With transition-state theory on optB88-vdW//r²SCAN+rVV10, we obtain for the reaction [C2F3O2]* + Ru(EtCp)2 → EtCp* + [C2F3O2]Ru(EtCp)* (Ru(EtCp)2 = bis(ethylcyclopentadienyl)ruthenium) at a full inhibitor layer of CF3COOH (bound by CF3COOH → C2O2F3* + ½ H2; 6.3 per nm²) on bare Ru(0001) (1.57 nm² cell, gas at 10 Pa) (remark: not checked against measurements; a structure isn't fully relaxed; a surface atom is drawn up, over an unknown barrier; from a constrained structure, not a true saddle; its electronic state is in doubt; the final products' energy is unknown; with estimated vibrations) a lg(r_net / s⁻¹) per site, competing pathways excluded, T = 150 °C of -99.9, a lg(r_net / s⁻¹) per site, competing pathways excluded, T = 250 °C of -81.2 and a lg(r_net / s⁻¹) per site, competing pathways excluded, T = 350 °C of -68.3.
With PBE0-D3(BJ), we obtain for the gas-phase reaction NbF4(NiPr2) → NbF4 + NiPr2 a Nb-N bond length to the leaving ligand in the reactant of 1.905 angstrom, a total Wiberg-Mayer bond order to the leaving ligand of 1.20, a compliance-based force constant of the bond that breaks of 416 N/m, a q_Bader(leaving ligand) in the reactant of -0.27 e and a vertical electronic dissociation energy (unrelaxed fragments) of 414 kJ mol⁻¹.
Calculations on the etch step (*Si)2SiF2 → the surface without it + SiF2(g) (SiF2 leaving; once the site has reacted with 1 F2) on Si(100)-(2×1), with one F on each dimer atom (1.18 nm² cell) with r²SCAN+rVV10 (remark: this method missed its lab check on desorption) yield a ΔE_r for forming the separated products of 3.32 eV and an energy of the desorbed gaseous product relative to its adsorbed state of 0.50 eV.
Calculations on gaseous GaBr2⁺ (singlet, cation of: gallium dibromide) with ωB97X-D3(BJ) yield a Ga(center)–Br(ligand) distance of 2.157 angstrom and a Br-Ga-Br bond angle of 180 °.